Computed values

Compound & Space group & Method & Root-mean-square displacement of La along one axis at 298 K [Å] & Root-mean-square displacement of Pt along one axis at 298 K [Å] & Root-mean-square displacement of O along one axis at 298 K [Å] \\
\hline
La2Pt2O5 & P42/m & r²SCAN & 0.070 & 0.060 & 0.076 \\